Simulation summary

TiVGe in #129; DFT (PBEsol); Drude plasma energy (mean over directions) 3.823 eV; Drude plasma energy (in the basal plane) 4.216 eV; Drude plasma energy (along c) 2.879 eV; resistivity times mean free path, ρλ (mean over directions) 13.44 10⁻¹⁶ Ω m²; resistivity times mean free path, ρλ (in the basal plane) 11.59 10⁻¹⁶ Ω m²; resistivity times mean free path, ρλ (along c) 19.75 10⁻¹⁶ Ω m²
SrZn5 in F-43m; DFT (PBEsol); Drude plasma energy (mean over directions) 6.697 eV; resistivity times mean free path, ρλ (mean over directions) 10.64 10⁻¹⁶ Ω m²